Simulation summary

DFT-HSE06 gives Li/V co-substituted wurtzite AlN with cation-site fractions of 4.17% Li and 4.17% V (stress-free, Al₄₄Li₂V₂N₄₈ SQS supercell, one configuration) (remark: the same calculation in r2SCAN+rVV10 missed its lab check) an electromechanical coupling kt² of 7.7 %.

DFT-PBEsol gives wurtzite AlN with Sc on 12.5% of the cation sites (stress-free, one quasi-random Al42Sc6N48 cell) (remark: the same calculation in r2SCAN+rVV10 missed its lab check) an electromechanical coupling kt² of 11.7 %.

r2SCAN+rVV10 gives wurtzite GaN with Zn on 8.33% of the cation sites and Si on 8.33% of the cation sites ((0001) film at -2% biaxial strain, one quasi-random Ga40Zn4Si4N48 cell) (remark: not checked against measurements) an electromechanical coupling kt² of 0.7 %.

DFT-r2SCAN gives wurtzite ZnO containing 8.33 at.% calcium relative to total cations (film orientation (0001), -3% biaxial strain, Zn₄₄Ca₄O₄₈ simulation cell, one quasi-random structure) (remark: not checked against measurements) an electromechanical coupling kt² of 4.4 %.